With DFT-r2SCAN, we obtain for Fe-site Re (Re_Fe) in CuAl2-type FeSn2 (on 1 of 8 sublattice sites) (remark: not the ground state) an a-axis lattice constant of 6.622 Å, a unit-cell parameter c of 5.324 Å, an average distance from the impurity site to the 10 nearest atoms of 2.801 Å and a ΔV_atom/V_atom of 0.663 %.

Experimentally, AgGaS2 (I-42d) has a band gap of 2.7 eV (chalcopyrite, 298 K). With DFT-HSE06, we obtain for tetragonal AgGaS2 a calculated maximum gap around the Fermi energy of 2.223 eV and a calculated gap between the highest occupied and lowest unoccupied levels of 2.223 eV.

With DFT-PBEsol, we obtain for TaCrAlC (space group P63mc) (remark: without LO-TO splitting) a highest-frequency Γ mode without LO–TO splitting of 687 cm^-1.

Measurements on KMnO4 (Pnma) find a formation enthalpy of -813 kJ/mol, or -1.4 eV/atom (298 K). Calculations on KMnO4 (space group Pnma) with DFT-r2SCAN yield a formation enthalpy of -1.57 eV/atom.

In experiments on CTa2 (P-3m1), a = 3.091 Å (α, hexagonal). With DFT-r2SCAN, we obtain for α-CTa2 (space group P-3m1) an a-axis lattice constant of 3.113 Å and a unit-cell parameter c of 4.947 Å.

Calculations on As-site Sn (Sn_As) in Th3P4-type As4Th3 (on 1 of 16 sublattice sites) with WC yield a calculated gap between the highest occupied and lowest unoccupied levels of 0.000 eV.

With DFT-r2SCAN, we obtain for neutral Ga on the Ni site (Ga_Ni) (site 2 of 2) in GaNi2S3 (space group Cc) (cell size N_atoms = 36) an average outward breathing displacement of the defect's nearest neighbours of 0.101 Å and a largest host-atom relaxation distance of 0.129 Å.

Calculations on a neutral Pd vacancy in PdZn5 (space group P-62m) (36-atom cell) with mBEEF yield a D(E) averaged from about 0.4 eV below to about 0.4 eV above E_F of 0.249 states/eV per atom.

With DFT-r2SCAN, we obtain for a neutral Cu-on-Ga antisite (site 3 of 3) in ZrCu6Ga6 (space group C2/m) (26-atom cell, from the pure elements) a defect formation enthalpy ΔH_f of 0.44 eV.

Calculations on a (100) slab of Au3KSn3 (space group Pmmn) (7.0 Å slab) with PET-OMAD-S (machine-learned potential) yield a surface energy γ of 0.53 J/m2.

Calculations on AlCe3CoS7 (space group P6_3) with DFT-PBEsol yield a D(E) averaged from about 0.4 eV below to about 0.4 eV above E_F of 1.993 states/eV per atom, a spin polarisation in the vicinity of the Fermi level of 67.78 % and a max. atomic spin moment m_s of 1.433 μB.

Calculations on Sn-site Pb (Pb_Sn) in NiSn2Y6 (space group P-62m) (on 1 of 6 sublattice sites) with DFT-HSE06 yield a D(E) averaged from about 0.4 eV below to about 0.4 eV above E_F of 0.964 states/eV per atom.

With DFT (LDA), we obtain for NiSe (space group P4_2/mnm) a D(E) averaged from about 0.2 eV below to about 0.2 eV above E_F of 0.757 states/eV per atom.

With DFT (LDA), we obtain for BaSrNiMoO6 (space group F-43m) a magnetic moment of 0.20 Bohr magnetons per atom.

Calculations on Ga-site Si (Si_Ga) in Al3Cu4GaY2 (space group P-4m2) (on 1 of 4 sublattice sites) with DFT (LDA) (remark: doubtful: it includes the strain energy of another functional's geometry) yield a substitution energy E_sub of -0.23 eV.

With DFT-r2SCAN, we obtain for a (11-20) slab of BaNbO6Rh (space group P312) (10.5 Å slab) a magnetic moment of 0.11 Bohr magnetons per atom.